DFT results

## MoOF* → MoO* + F* on Mo(111)
harmonic transition-state theory on RPBE//rev-vdW-DF2 results
log10 of the forward rate constant in s⁻¹ (200 °C): 11.4
log10 of the forward rate constant in s⁻¹ (300 °C): 11.7
log10 of the forward rate constant in s⁻¹ (400 °C): 11.9
log10 of the backward rate constant in s⁻¹ (300 °C, per site at unit coverages): 10.8

## reaction SiI* + H* → HI* + Si* on Si-terminated hexagonal MoSi2(10-11)
harmonic transition-state theory on rev-vdW-DF2 results
remark: this method missed its lab check on barriers; no saddle was found on the path
log10 of the forward rate constant in s⁻¹ (200 °C, per site at unit coverages): -3.0
log10 of the forward rate constant in s⁻¹ (300 °C, per site at unit coverages): 0.1
log10 of the forward rate constant in s⁻¹ (400 °C, per site at unit coverages): 2.3
log10 of the backward rate constant in s⁻¹ (300 °C, per site at unit coverages): 10.8

## dissociation of adsorbed MoO₂(NH₃)Br₂ into adsorbed MoO₂(NH₂)Br₂ and H on Mo/N-terminated β-Mo₂N(001)
harmonic transition-state theory on RPBE//rev-vdW-DF2 results
remark: a much lower path may exist
log10 of the forward rate constant in s⁻¹ (200 °C): -6.2
log10 of the forward rate constant in s⁻¹ (300 °C): -2.8
log10 of the forward rate constant in s⁻¹ (400 °C): -0.5
log10 of the backward rate constant in s⁻¹ (300 °C, per site at unit coverages): -1.3

## CH₃N(C)CH₂* → CH₃N(C)CH* + H* on Ru(0001)
harmonic transition-state theory on RPBE//rev-vdW-DF2 results
log10 of the forward rate constant in s⁻¹ (200 °C): 7.3
log10 of the forward rate constant in s⁻¹ (300 °C): 8.4
log10 of the forward rate constant in s⁻¹ (400 °C): 9.2
log10 of the backward rate constant in s⁻¹ (300 °C, per site at unit coverages): 7.5

## Rh(C₂H₅)F₅* → Rh(C₂H₄)F₅* + H* on Rh(111)
harmonic transition-state theory on RPBE//rev-vdW-DF2 results
remark: further bonds break past the saddle
log10 of the forward rate constant in s⁻¹ (200 °C): 0.4
log10 of the forward rate constant in s⁻¹ (300 °C): 2.5
log10 of the forward rate constant in s⁻¹ (400 °C): 4.0
log10 of the backward rate constant in s⁻¹ (300 °C, per site at unit coverages): 0.9

## reaction C2* → 2 C* on Ni-terminated δ-Ni2Si(100) (axes b < a < c)
harmonic transition-state theory on rev-vdW-DF2 results
remark: this method missed its lab check on barriers; the surface itself rearranges
log10 of the forward rate constant in s⁻¹ (200 °C): -10.2
log10 of the forward rate constant in s⁻¹ (300 °C): -6.2
log10 of the forward rate constant in s⁻¹ (400 °C): -3.3
log10 of the backward rate constant in s⁻¹ (300 °C, per site at unit coverages): 3.5

## reaction Al(hfac)(CH3)* → Al(CH3)* + hfac* on Al-terminated θ-CuAl2(001), hfac: hexafluoroacetylacetonate
harmonic transition-state theory on optB88-vdW//rev-vdW-DF2 results
remark: the same calculation in rev-vdW-DF2 missed its lab check on barriers; the saddle has no imaginary mode on a rigid slab; the barrier may be too low, as DFT didn't follow the whole path
log10 of the forward rate constant in s⁻¹ (200 °C): -4.0
log10 of the forward rate constant in s⁻¹ (300 °C): -1.0
log10 of the forward rate constant in s⁻¹ (400 °C): 1.2

## SiCl₃CH₃* dissociation to CH₃* and SiCl₃* on the silicon-terminated (021) surface of C49-phase TiSi₂ (a < c < b setting)
harmonic transition-state theory on RPBE//rev-vdW-DF2 results
remark: the reactant is unbound in this method, so this means little
log10 of the forward rate constant in s⁻¹ (200 °C): -10.7
log10 of the forward rate constant in s⁻¹ (300 °C): -6.7
log10 of the forward rate constant in s⁻¹ (400 °C): -3.9

## SiCl₄_ads → SiCl₃_ads + Cl_ads on silicon-terminated TaSi₂(101̄2)
harmonic transition-state theory on r2SCAN+rVV10//rev-vdW-DF2 results
remark: the same calculation in rev-vdW-DF2 missed its lab check on barriers
log10 of the forward rate constant in s⁻¹ (200 °C): 6.2
log10 of the forward rate constant in s⁻¹ (300 °C): 7.3
log10 of the forward rate constant in s⁻¹ (400 °C): 8.0
log10 of the backward rate constant in s⁻¹ (300 °C, per site at unit coverages): -1.9
log10 of the reaction probability per collision from the gas (300 °C): -5.1

## dissociation of adsorbed SiI₃CH₂CHCH₂ into adsorbed SiI₂CH₂CHCH₂ and an adsorbed I atom on Si-terminated MnP-type RhSi(011) (axes b < a < c)
harmonic transition-state theory on optB88-vdW//rev-vdW-DF2 results
remark: the same calculation in rev-vdW-DF2 missed its lab check on barriers
log10 of the forward rate constant in s⁻¹ (200 °C): 3.3
log10 of the forward rate constant in s⁻¹ (300 °C): 4.9
log10 of the forward rate constant in s⁻¹ (400 °C): 6.1
log10 of the backward rate constant in s⁻¹ (300 °C, per site at unit coverages): -8.0
log10 of the reaction probability per collision from the gas (300 °C): -1.5

## Ti(HBr)(NH₂)(ads) → Ti(NH₂)(ads) + HBr(ads) on mixed-terminated (N/Ti) TiN(100)
harmonic transition-state theory on optB88-vdW//rev-vdW-DF2 results
remark: the same calculation in rev-vdW-DF2 missed its lab check on barriers; freeing the products takes more than this barrier; a reactant or product has no intact minimum
log10 of the forward rate constant in s⁻¹ (200 °C): 6.8
log10 of the forward rate constant in s⁻¹ (300 °C): 7.8
log10 of the forward rate constant in s⁻¹ (400 °C): 8.5

## reaction C6H6* → CHCHCHCHCHCH* on Ni(111)
harmonic transition-state theory on RPBE//rev-vdW-DF2 results
log10 of the forward rate constant in s⁻¹ (200 °C): 0.7
log10 of the forward rate constant in s⁻¹ (300 °C): 2.9
log10 of the forward rate constant in s⁻¹ (400 °C): 4.4
log10 of the backward rate constant in s⁻¹ (300 °C): 10.9
log10 of the reaction probability per collision from the gas (300 °C): -14.0

## reaction TaNI* → TaN* + I* on N-terminated ε-TaN(10-11)
harmonic transition-state theory on r2SCAN+rVV10//rev-vdW-DF2 results
remark: the same calculation in rev-vdW-DF2 missed its lab check on barriers
log10 of the forward rate constant in s⁻¹ (200 °C): 9.8
log10 of the forward rate constant in s⁻¹ (300 °C): 10.2
log10 of the forward rate constant in s⁻¹ (400 °C): 10.6
log10 of the backward rate constant in s⁻¹ (300 °C, per site at unit coverages): 9.8

## the reaction RuF3* → RuF2* + F* on Ru/Si-terminated CsCl-type RuSi(110)
harmonic transition-state theory on rev-vdW-DF2 results
remark: this method missed its lab check on barriers
log10 of the forward rate constant in s⁻¹ (200 °C): 10.5
log10 of the forward rate constant in s⁻¹ (300 °C): 11.0
log10 of the forward rate constant in s⁻¹ (400 °C): 11.3
log10 of the backward rate constant in s⁻¹ (300 °C, per site at unit coverages): 6.8

## reaction CH3CH2CH2CH3* → CH3CH2CH2CH2* + H* on Si-terminated ZrSi2(021) (axes c < a < b)
harmonic transition-state theory on optB88-vdW//rev-vdW-DF2 results
remark: the same calculation in rev-vdW-DF2 missed its lab check on barriers; the barrier may be too low, as DFT didn't follow the whole path
log10 of the forward rate constant in s⁻¹ (200 °C): -1.5
log10 of the forward rate constant in s⁻¹ (300 °C): 0.7
log10 of the forward rate constant in s⁻¹ (400 °C): 2.3
log10 of the backward rate constant in s⁻¹ (300 °C, per site at unit coverages): -4.4
log10 of the reaction probability per collision from the gas (300 °C): -10.9

## reaction CH₃N(CH₂)CHCN(CH₃)CH₃* + O* → CH₃N(CH)CHCN(CH₃)CH₃* + OH* on the Co(0001) surface
harmonic transition-state theory on rev-vdW-DF2 results
remark: this method missed its lab check on barriers
log10 of the forward rate constant in s⁻¹ (200 °C, per site at unit coverages): 0.8
log10 of the forward rate constant in s⁻¹ (300 °C, per site at unit coverages): 2.9
log10 of the forward rate constant in s⁻¹ (400 °C, per site at unit coverages): 4.4
log10 of the backward rate constant in s⁻¹ (300 °C, per site at unit coverages): 4.4

## surface reaction Al(CH₃CH(CH₂)CH₃)Br₂(ads) → AlBr₂(ads) + CH₃CH(CH₂)CH₃(ads) on Al₃Sc(111), Al/Sc-terminated
harmonic transition-state theory on r2SCAN+rVV10//rev-vdW-DF2 results
remark: the same calculation in rev-vdW-DF2 missed its lab check on barriers
log10 of the forward rate constant in s⁻¹ (200 °C): 0.9
log10 of the forward rate constant in s⁻¹ (300 °C): 2.9
log10 of the forward rate constant in s⁻¹ (400 °C): 4.2
log10 of the backward rate constant in s⁻¹ (300 °C, per site at unit coverages): 5.8
log10 of the reaction probability per collision from the gas (300 °C): 0.0

## RhCl(CO)₂* + AlI₂* → Rh(CO)₂* + AlClI₂* step on the (110) surface of RhAl with mixed Al/Rh termination
harmonic transition-state theory on r2SCAN+rVV10//rev-vdW-DF2 results
remark: the same calculation in rev-vdW-DF2 missed its lab check on barriers; a pose with a barely broken bond is lower; close to its periodic image, so may depend on the cell's size
log10 of the forward rate constant in s⁻¹ (200 °C, per site at unit coverages): 8.8
log10 of the forward rate constant in s⁻¹ (300 °C, per site at unit coverages): 9.6
log10 of the forward rate constant in s⁻¹ (400 °C, per site at unit coverages): 10.2
log10 of the backward rate constant in s⁻¹ (300 °C, per site at unit coverages): 2.7

## AlHBr* → AlBr* + H* step on the Al-terminated γ-TiAl(110) slab
harmonic transition-state theory on RPBE//rev-vdW-DF2 results
remark: no saddle was found on the path
log10 of the forward rate constant in s⁻¹ (200 °C): 12.0
log10 of the forward rate constant in s⁻¹ (300 °C): 12.3
log10 of the forward rate constant in s⁻¹ (400 °C): 12.5
log10 of the backward rate constant in s⁻¹ (300 °C, per site at unit coverages): 8.4

## surface dissociation step Hf(NH)I₂* + * → HfNI₂* + H* on Hf/N-terminated HfN(100)
harmonic transition-state theory on r2SCAN+rVV10//rev-vdW-DF2 results
remark: the same calculation in rev-vdW-DF2 missed its lab check on barriers; the program warned about an electronic state; the barrier may be too low, as DFT didn't follow the whole path
log10 of the forward rate constant in s⁻¹ (200 °C): 3.1
log10 of the forward rate constant in s⁻¹ (300 °C): 4.8
log10 of the forward rate constant in s⁻¹ (400 °C): 6.0
log10 of the backward rate constant in s⁻¹ (300 °C, per site at unit coverages): 3.9

## H transfer from EtCp* to the Ir(211) surface to form cyclo[C(CHCH₃)CHCHCHCH]* and H*
harmonic transition-state theory on r2SCAN+rVV10//rev-vdW-DF2 results
remark: the same calculation in rev-vdW-DF2 missed its lab check on barriers; the barrier may be too low, as DFT didn't follow the whole path
log10 of the forward rate constant in s⁻¹ (200 °C): 9.6
log10 of the forward rate constant in s⁻¹ (300 °C): 10.1
log10 of the forward rate constant in s⁻¹ (400 °C): 10.5
log10 of the backward rate constant in s⁻¹ (300 °C, per site at unit coverages): 3.3

## reaction SiH2I2* → SiHI2* + H* on Si-terminated CoSi2(111) precovered with 4.0 (Cp) per nm², surface cell area 1.49 nm²
harmonic transition-state theory on RPBE//rev-vdW-DF2 results
remark: the reactant is unbound in this method, so this means little
log10 of the forward rate constant in s⁻¹ (200 °C): -4.3
log10 of the forward rate constant in s⁻¹ (300 °C): -1.3
log10 of the forward rate constant in s⁻¹ (400 °C): 0.9

## the reaction CNH2* → CNH* + H* on Cu(111)
harmonic transition-state theory on r2SCAN+rVV10//rev-vdW-DF2 results
remark: the same calculation in rev-vdW-DF2 missed its lab check on barriers
log10 of the forward rate constant in s⁻¹ (200 °C): -0.7
log10 of the forward rate constant in s⁻¹ (300 °C): 1.7
log10 of the forward rate constant in s⁻¹ (400 °C): 3.4
log10 of the backward rate constant in s⁻¹ (300 °C, per site at unit coverages): -0.6

## CH₂C_ads → CHC_ads + H_ads on silicon-terminated NbSi₂(101̄2)
harmonic transition-state theory on r2SCAN+rVV10//rev-vdW-DF2 results
remark: the same calculation in rev-vdW-DF2 missed its lab check on barriers
log10 of the forward rate constant in s⁻¹ (200 °C): 6.1
log10 of the forward rate constant in s⁻¹ (300 °C): 7.2
log10 of the forward rate constant in s⁻¹ (400 °C): 8.1
log10 of the backward rate constant in s⁻¹ (300 °C, per site at unit coverages): 4.5